DFT results

According to rev-vdW-DF2, MoO₂F₂* → MoO₂F* + F* on Mo(110) precovered with 10.7 NH/nm² (slab cell with a surface area of 1.12 nm²) (remark: this method missed its lab check on clean surfaces' barriers; the layer rearranges into a higher form than its reference, and a lower one may exist; the barrier may be too high, as the path starts above the reactants' lowest state) has a forward activation barrier from the adsorbed reactant of 0.97 eV.
According to optB88-vdW//rev-vdW-DF2, the reaction Rh(CH2CHCH2)3* → Rh(CH2CHCH2)2(CH2CHCH)* + H* on Rh(111) precovered with 7.6 CO per nm² (1.57 nm² cell) (remark: the same calculation in rev-vdW-DF2 missed its lab check on clean surfaces' barriers; an adsorbed state may be short-lived) has a forward activation barrier from the adsorbed reactant of 0.66 eV.
At the r2SCAN+rVV10//rev-vdW-DF2 level, the reaction Al(CH3)3* → Al(CH3)2* + CH3* on Al/Ni-terminated NiAl(110) precovered with 3.0 (EtCp) per nm² (slab cell with a surface area of 1.64 nm²) (remark: the same calculation in rev-vdW-DF2 missed its lab check on clean surfaces' barriers; it may split as it lands; the saddle has no imaginary mode on a rigid slab; the layer rearranges into a higher form than its reference, and a lower one may exist) shows a forward activation barrier from the adsorbed reactant of 1.19 eV.
According to r2SCAN+rVV10//rev-vdW-DF2, the reaction Al(CH3CH(CH2)CH3)F* → Al(CH3CH(CH2)CH3)* + F* on Al/Ru-terminated RuAl(110) (remark: the same calculation in rev-vdW-DF2 missed its lab check; the slab's lower magnetic state isn't used; the top lies below the separated reactants or products) has a forward activation barrier from the adsorbed reactant of 0.61 eV.
At the r2SCAN+rVV10//rev-vdW-DF2 level, the decomposition of surface-bound SiH₄ to surface-bound SiH₃ and H on Ru(0001) with 11.8 coadsorbed F atoms per nm² (slab cell with a surface area of 1.02 nm²) (remark: the same calculation in rev-vdW-DF2 missed its lab check on clean surfaces' barriers; the barrier may be too high, as the path starts above the reactants' lowest state; the layer rearranges into a higher form than its reference, and a lower one may exist; a lower path, on which other bonds change too, may exist; the barrier may be too low, as DFT didn't follow the whole path) shows a forward activation barrier from the adsorbed reactant of 0.75 eV.
According to rev-vdW-DF2, the decomposition CH₃OH* → CH₃* + OH* at 1.9 (Cp) nm⁻² precoverage on Ir(111) (slab cell with a surface area of 1.61 nm²) (remark: this method missed its lab check on clean surfaces' barriers; the layer has a lower arrangement that the search missed) has a forward activation barrier from the adsorbed reactant of 1.85 eV, a transition-state energy relative to the separately adsorbed products of 2.06 eV and a transition-state energy referenced to the vapor-phase reactant of 1.29 eV.
According to rev-vdW-DF2, SiCl₂I₂* → SiClI₂* + Cl* on the Si-terminated Mo₅Si₃(110) surface (remark: this method missed its lab check; DFT didn't follow the whole path) has a forward activation barrier from the adsorbed reactant of 0.02 eV and a transition-state energy referenced to the vapor-phase reactant of -0.76 eV.
According to rev-vdW-DF2, the reaction Al(iPr-amd)(CH3)2* → Al(CH3)2* + iPr-amd* on Al/Cu-terminated θ-CuAl2(101) (iPr-amd: N,N'-diisopropylacetamidinate) (remark: this method missed its lab check) has a forward activation barrier from the adsorbed reactant of 0.18 eV and a transition-state energy referenced to the vapor-phase reactant of -0.81 eV.